Within binary-encounter-Bethe (BEB) theory on Hartree-Fock orbitals with an ωB97M-V threshold, gaseous IrF6 (name: iridium hexafluoride) (remark: not checked against measurements; its ionization threshold is unsure; Hartree-Fock's electronic state may differ from DFT's) is found to have a total electron impact ionisation cross-section at 200 eV of 8.88 Å², a total electron impact ionisation cross-section at 500 eV of 6.08 Å² and a total electron impact ionisation cross-section at 1000 eV of 3.93 Å².
Within r2SCAN+rVV10, one Bi atom on free-standing monolayer h-BN with a six-atom hole (one ring) (where it lands) (remark: this method missed its lab check) is found to have an atom-to-midplane distance of the sheet of 0.04 Å.
Within RPBE//rev-vdW-DF2, the reaction CH3C(O)O* → CH2C(O)O* + H* on Cu(111) (remark: not checked against measurements) is found to have a ΔE_r (each adsorbed species calculated separately) of 1.67 eV.
a single O atom adsorbed on monolayer WSe2 was studied in transition-state theory on r2SCAN+rVV10 (remark: this method missed its lab check on barriers; the saddle lies beneath the surface), where its adatom hop rate per path along the easy diffusion direction at 25 °C equals 2.6e-27 s⁻¹, its adatom hop rate per path along the easy diffusion direction at 100 °C equals 2.5e-19 s⁻¹, its adatom hop rate per path along the easy diffusion direction at 250 °C equals 3.4e-10 s⁻¹ and its adatom hop rate per path along the easy diffusion direction at 400 °C equals 4e-05 s⁻¹.
atomic F on the Al-terminated γ-TiAl(110) surface (indices of the four-atom cell, 1.5 F atoms/nm², most stable site) was studied in RPBE on rescaled rev-vdW-DF2 geometries (remark: the same calculation in rev-vdW-DF2 missed its lab check on pure metals), where its adsorption energy (F taken from gaseous HF minus ½ H2, negative if exothermic) equals -1.28 eV.
w-AlN:Sc with Sc at 41.7% of cation sites ((0001) film at +1% biaxial strain, one quasi-random Al28Sc20N48 cell, uniform polarization reversal through the layered hexagonal structure) was studied in DFT-r2SCAN (remark: not checked against measurements), where its ferroelectric switching energy barrier equals 130.3 meV per formula unit and its energy of the switched state relative to the initial state, with the dopant sites unchanged equals -2.3 meV per formula unit.
the gas-phase dissociative ionization e⁻ + Zr(OtBu)4 → Zr(OtBu)3 + OtBu⁺ (rearranged) + 2 e⁻ was studied in B2GP-PLYP-D3(BJ)//ωB97X-D3(BJ) (remark: not checked against measurements), where its 0 K thermochemical limit for the reaction equals 10.97 eV.
Within DFT-HSE06, Te-doped polar orthorhombic Hf0.5Zr0.5O2 (Pca2₁) with Te on 12.5% of cation sites (stress-free, one quasi-random Hf14Zr14Te4O64 cell) (remark: not checked against measurements) is found to have a unit-cell parameter a of 5.311 Å, a lattice parameter b of 5.077 Å and a unit-cell dimension along the c axis of 5.088 Å.
The C_N-V_N associate in zinc-blende BN (in its lowest form at each charge) was studied in DFT-r2SCAN (remark: not checked against measurements), where its V_rel (q = +1, E_F = VBM) equals 3.6 Å3, its relaxation volume (charge state +1, electron reservoir at the CBM) equals 4.2 Å3, its lower bound over defect orientations of the formation energy change per unit tensile biaxial strain in the (001) plane, charge +1, Fermi level at VBM equals -157 meV/%, its (dE_f/dε_∥)_max over orientations, (001) biaxial strain, tension positive, q = +1, E_F = E_VBM equals -103 meV/%, its strain derivative of the defect formation energy for uniaxial stress along [110] (tensile strain positive), charge state +1, E_F at the VBM, minimum over defect orientations equals -81 meV/% and its strain coefficient of the formation energy (tension positive) for uniaxial loading along [110] with free lateral relaxation, most positive over orientations, charge +1, Fermi level at E_V equals -38 meV/%.
The etch step NF3(g) → F (on 1 Mg) + NF2 (on 3 Mg and 1 O) (NF3 breaking its N-F bond) on clean MgO(100) (1.41 nm² cell) was studied in r2SCAN+rVV10 (remark: charges from the smooth valence density), where its total QTAIM charge of the gas-derived atoms at the transition state equals -0.48 e and its summed Bader partial charge of the atoms supplied by the gas (after reaction, before product desorption) equals -1.00 e.
Within r2SCAN+rVV10, the reaction Ru(EtCp)2 → C14H17Ru* + H* (by C-H scission, on the surface's metal atoms; Ru(EtCp)2 = bis(ethylcyclopentadienyl)ruthenium) at a full inhibitor layer of methanethiol (bound by MeSH → CH3S* + ½ H2; 6.2 per nm²), less one molecule per cell, on pristine TiN(100) (1.78 nm² cell) is found to have a reacting C···H separation at the transition state of 1.72 Å, a reacting H···Ti separation at the transition state of 1.77 Å and a reacting C···Ti separation at the transition state of 2.21 Å.
Within ωB97M-V//ωB97X-D3(BJ), the reactant complex of the gas-phase ligand exchange WCl5 + SiH(CH3)3 → WHCl4 + SiCl(CH3)3 (doublet) (remark: not checked against measurements; strong spin-orbit coupling is left out) is found to have an enthalpy at 298 K with respect to the infinitely separated reactants of -43.8 kJ mol⁻¹.